DFT results

(V_O + N) complex near the interface of an amorphous Al2O3 layer on ZnO(11-20), distance from interface 1 into the ZnO: 0.5 Å by HISS (remark: one site in one model; the defect moves or rebonds away from this site; includes a wider rearrangement of the stack; an unsure charge correction; its depth differs with its charge; the same calculation in HSE06 missed its lab check) => energy of the +5/+3 transition level relative to the valence-band edge of ZnO 0.99 eV